Crystal  Space group  Case  Method  Result
Sr2Ca2P2O(103) slab  I4/mmm, no. 139  terminated by a half-occupied layer of Sr2Ca over P  r²SCAN  empty surface state depth below EC 0.88 eV; direction-averaged surface stress (tensile positive) 0.1 N/m
RbBiCr4O14  P21/c, no. 14  missing Bi atom (v_Bi), in equilibrium with the phases into which the crystal would decompose  r2SCAN with HSE06 band edges  formation energy at the VBM for charge state +3 0.99 eV; formation energy at the VBM for charge state +2 1.86 eV; formation energy at the VBM for charge state +1 2.41 eV; formation energy at the VBM for charge state 0 4.01 eV; formation energy at the VBM for charge state -1 5.39 eV; formation energy at the VBM for charge state -3 8.56 eV